Simulation summary

We ran BEEF-vdW on Mg2ScNbO6 [Fm-3m, No. 225] and found that its lowest ω_opt(Γ) (< 0 if imaginary) is -309.9 1/cm.